DFT results

| Formula | Space group | Case | Functional | Ionization energy [eV] |
|---|---|---|---|---|
| ScSe2 | P-1 | sheet, 1 layer | DFT (LDA) | 6.28 |
| CaZnPH (11-20) | P63mc, #186 | 4.0 Å film | hybrid DFT (HSE06) | 5.11 |